Task: estimate the r²SCAN result for hexagonal MnNi₆Ge₆ (No. 191).
Answer: density 8.30 g/cm³, energy above competing phases 69 meV/atom, cohesive energy 4.40 eV/atom and states at Fermi level 0.29 per eV per atom